Computed values

the second transition state in the aqueous cleavage of the Zn-O bond of Zn(OH)(H2O)2-OSn(OH)3 (a cluster model of an oxide of In, Ga, Zn or Sn, such as IGZO or ITO) by HCl (3 further explicit waters, etchant at 1 mol/L, its parts already together, a path on which the metal first binds the new group; at this point: Zn-O breaks) was studied in ωB97M-V/SMD//B3LYP-D4, where its Zn-O Wiberg bond order (bond to the leaving group) equals 0.04.